First-principles data

gaseous NMe3, name: trimethylamine by CCSD(T)//ωB97X-D3(BJ) -> vertical ionization energy 8.52 eV, adiabatic IE 7.82 eV
hydroxylated m-HfO₂(1̄11) slab with 2.3 singly coordinated and 2.3 bridge-bonded OH groups per nm² of surface, O atom (bonded to H and O, and to Hf of the surface; donating an H bond to O) of intact adsorbed H2O2, adsorbed at an areal density of 0.76/nm² by PBEsol ΔSCF on r2SCAN+rVV10 geometries (remark: its lab check passed, but had no case like this; less sure, as electrons probably drifted into a level that the hole pulls down) -> BE(O 1s) relative to E_vac of the surface prior to adsorption (single-line experimental calibration) 538.73 eV, oxygen 1s core-electron binding energy shift (ΔCEBE) from the same level in the substrate 3.39 eV
pristine C54 TiSi₂(001), F atom (bonded to N; one of 3 alike) of intact adsorbed NF3, adsorbed at an areal density of 0.64/nm² by r2SCAN on r2SCAN+rVV10 geometries (remark: the thin slab distorts; the surface is metastable, as it has a lower form; at best metastable, as a reacted form is lower) -> ground-state QTAIM charge of F -0.30 e, QTAIM charge of F in the presence of the core hole, including the hole's charge 0.11 e, number of electrons gained by the adsorbate on core-hole formation from Bader analysis, which overestimates the charge transfer 0.91, range of initial-state F 1s core-level shifts among like atoms (max − min) 0.19 eV
pair of neutral Fe and Tl atoms in vacuum, lowest electronic state found, unrestricted calculation by scalar-relativistic r2SCAN -> spin-squared expectation value ⟨S²⟩ at 1.4 Å 1.46, spin-squared expectation value ⟨S²⟩ at 1.5 Å 1.62, spin-squared expectation value ⟨S²⟩ at 1.6 Å 4.15, spin-squared expectation value ⟨S²⟩ at 1.8 Å 4.17, spin-squared expectation value ⟨S²⟩ at 2 Å 3.96, spin-squared expectation value ⟨S²⟩ at 2.2 Å 4.05
otherwise H-saturated Si(110) surface, gain peak (mostly the Ge-H stretch of GeH bonded to two Ge and two Si) in the infrared difference spectrum (after less before, reacting groups only, field normal to the surface, 20 cm-1 line width) of the step GeH3* → GeH* + H2(g) (at two bonded surface atoms (Ge-GeH3 and Ge-H)), slab model with a cell area of 1.3 nm² by r2SCAN+rVV10 (remark: not checked against measurements; this method's intensities are noisy on Si and Ge, and weak ones by twofold or more; the product may have lower forms) -> infrared intensity per cell of a single line as high as the gain peak 4.5 km/mol
Sb cluster with 6 atoms on a free-standing MoS₂ single layer containing V_S at one in 16 top S sites, unreacted with the surface by rev-vdW-DF2 (remark: the same calculation in r2SCAN+rVV10 missed its lab check; only one of the forms has an atom in the vacancy; the flat form isn't level) -> energy of the heaped or upright form less the flat-lying form -3.21 eV
a-In-Ga-O (In:Ga = 3:1) containing an H_i defect, EF at the CBM, referenced to ½H₂ by HSE06 (remark: a learned potential made the glass; not checked against measurements) -> spread (σ) between samples of the formation energy at the lowest-energy site, charge state +1 0.17 eV, σ(E_f) across samples (lowest-energy site, q = -1, only the hydride for q = -1) 0.17 eV
pair of neutral Al and Ba atoms in vacuum, lowest state found, E_int/Vnn, with Vnn the nuclear repulsion energy by scalar-relativistic r2SCAN (remark: not checked against measurements) -> screening function of the repulsive pair potential at 2 Å 0.000675, screening function of the repulsive pair potential at 2.2 Å 0.000268, screening function of the repulsive pair potential at 2.4 Å -1.47e-05, screening function of the repulsive pair potential at 2.6 Å -0.000226
hydrogenated amorphous SiCN with 39 atomic percent hydrogen (simulated as Si₃₆N₂₂C₂₈H₅₄), reaction Si-C + H2 → Si-H + H-C of one molecule with one Si-C bond, at one 1.89 Å bond picked for a low product, with the attacked Si bonded to 1 H, 1 N and 2 C, and the leaving C to 1 H and 3 Si at angles of 90°, 110° and 146° to the bond, with the molecule beside it, before it reacts by r2SCAN+rVV10 (remark: the glass is a bond-switching model) -> Si(attacked)–C(leaving) distance 1.89 angstrom, Si–H distance (attacked atom to the molecule's attacking atom) 4.25 angstrom, internuclear distance r between the attacking and transferred H atoms of the molecule 0.75 angstrom, distance between the leaving-group carbon and the transferring hydrogen 3.56 angstrom
interstitial S at a high-Σ asymmetric grain boundary in bcc Mo (Σ75, (3 4̄ 0)/(2 1̄1 10), 52.2°), site 31 of 93, sorted from most to least stable with an ML potential, 0.67 solute atoms nm⁻² by RPBE (remark: not checked against measurements; the solute changed the boundary's structure) -> segregation energy vs. lowest-energy bulk site in Mo (E_seg < 0: bound) -1.31 eV
fluorite CoSi₂ Σ11 (113)[11̄0] symmetric tilt boundary with Ta replacing Co, number of solute atoms per unit GB area = 1.07 nm⁻² by RPBE (remark: not checked against measurements) -> most-stable-site segregation energy, bulk CoSi₂ same-site reference, negative when bound -2.05 eV
supported Ta_6 cluster on bare MgO(100), unreacted with the surface by PBEsol (remark: the same calculation in r2SCAN+rVV10 missed its lab check; the program warned about an electronic state; the flat form isn't level) -> energy of the heaped or upright form less the flat-lying form -1.95 eV
bare Pnma-NiSi(010) (shortest cell edge along b), surface Si atom (bonded to 4 Ni and Si, and to Si of the adsorbate; 0.1 Å above the adsorbate-free surface's top heavy atom) beside reacted SiMeCl3 (split into CH3Cl2Si (on Ni and Si) and Cl (on Si)), adsorbed at an areal density of 0.89/nm² by r2SCAN+rVV10 (remark: the thin slab distorts; the surface is metastable, as it has a lower form; other products may be lower) -> min. Si-Ni bond distance 2.33 angstrom, Si-Ni bond length (max) 2.43 angstrom, r(Si-Si) 2.45 angstrom, d(Si–Si) to the adsorbate 2.32 angstrom
GaAs (F-43m), ordered alloy with P on 1 of 4 As sites, neutral Ga4As3P cell of symmetry P-43m, in tension along [111], other stresses relaxed by PBEsol -> true tensile stress at 1% strain 1.36 GPa, true tensile stress at 2.5% strain 3.30 GPa, true tensile stress at 5% strain 6.36 GPa, true tensile stress at 7.5% strain 8.99 GPa, true tensile stress at 10% strain 11.1 GPa, true tensile stress at 12.5% strain 12.7 GPa
amorphous In-Ga-Zn-O (In:Ga:Zn = 2:1:2), nearest metal to an H on metal at an O vacancy holding one H (charge +1) by HSE06 ΔSCF on r2SCAN geometries (remark: not checked against measurements; a learned potential made the glass; without the cell's charged background, about 0.2 eV higher per unit of positive charge; some sites include a lasting rearrangement of the glass) -> avg. ΔBE(Zn 2p) (4 Zn sites, vs. mean Zn BE of the defect-free film) 0.44 eV, minimum Zn 2p core-level binding-energy shift over 4 Zn sites (relative to the Zn mean in the defect-free film) 0.04 eV, Zn 2p core-level shift (CLS) from the mean Zn 2p BE of the defect-free film, maximum across the 4 sites that are Zn 0.68 eV
gas-phase dissociative ionization e⁻ + SeMe(SH) → Se(SH)⁺ + CH3 + 2 e⁻ by PBE0-D3(BJ)//ωB97X-D3(BJ) (remark: not checked against measurements; a ground state's spin is unsure) -> 0 K thermochemical threshold energy 11.40 eV
bare Cu(111), reaction Hf(NEtMe)4 → Hf(NEtMe)3* + NEtMe* (Hf(NEtMe)4 = tetrakis(ethylmethylamido)hafnium), 1.48 nm² cell by rev-vdW-DF2//r2SCAN+rVV10 (remark: not checked against measurements) -> E(adsorbed products) − E(separated reactants), with the surface annealed -1.49 eV
BF₃ on bare low-quartz SiO₂(0001) with siloxane bridges, non-dissociative adsorption, θ = 0.70 nm⁻² by r2SCAN+rVV10 in VASP (remark: not checked against measurements) -> adsorption energy E_ads (negative = exothermic) -0.31 eV
amorphous Ga-Zn oxide (Ga:Zn = 5:1), Ga atom (bonded to 4 O; 2.39 Å from the defect) at an O vacancy (charge +2; the missing O was bonded to 3 Ga and 1 Zn; nearest metals Ga at 1.9 Å, Zn at 2.4 Å, Ga at 2.4 Å, Ga at 2.5 Å and Ga at 3.2 Å) by r2SCAN (remark: such values missed their lab check; a learned potential made the glass) -> ⁷¹Ga NMR quadrupolar coupling parameter C_Q -13.4 MHz, electric field gradient asymmetry parameter 0.51
amorphous In-Ga-Zn-O (In:Ga:Zn = 1:2:1), O atom (bonded to 3 Ga and 1 Zn; 3.05 Å from the defect) at an O vacancy (charge +2; the missing O was bonded to 1 In and 2 Ga; nearest metals In at 1.8 Å, Ga at 2.1 Å, Ga at 2.9 Å, Zn at 3.2 Å and Ga at 3.3 Å) by LAK on r2SCAN geometries (remark: such values missed their lab check; a learned potential made the glass) -> ¹⁷O C_Q 3.79 MHz
reaction 11 Al(C2H5)3(g) + RuF5(g) → RuAl6(s) + 5 Al(C2H5)2F(g) + 23/2 C2H4(g) + 23/2 C2H6(g) by CCSD(T) with measured sublimation enthalpies and rev-vdW-DF2's formation energy of the solid -> 298 K reaction enthalpy -14.59 eV
amorphous InGaZnO4, O atom (bonded to 1 In, 1 Ga and 1 Zn; 3.19 Å from the defect) at interstitial H (charge +1; as a hydroxyl; nearest metals Ga at 2.5 Å, Ga at 2.6 Å, In at 2.6 Å, Ga at 2.9 Å and Zn at 3.1 Å) by LAK on r2SCAN geometries (remark: such values missed their lab check; a learned potential made the glass) -> ¹⁷O C_Q 3.59 MHz
Mg/Zr co-substituted wurtzite AlN with cation-site fractions of 16.7% Mg and 16.7% Zr, (0001) layer biaxially strained by -2%, one Al₃₂Mg₈Zr₈N₄₈ quasirandom cell, no configurational averaging by PBEsol (remark: the same calculation in r2SCAN+rVV10 missed its lab check) -> ε∞ perpendicular to c 5.39, ε∞,∥ 5.65
pair of neutral In and Ir atoms in vacuum, lowest electronic state found, classical scattering, repulsive part of the potential, vs. center-of-mass energy by scalar-relativistic r2SCAN (remark: not checked against measurements) -> momentum-transfer cross section at 100 eV 5.53 Å², momentum-transfer cross section at 300 eV 3.64 Å², momentum-transfer cross section at 1000 eV 2.10 Å², momentum-transfer cross section at 3000 eV 1.19 Å²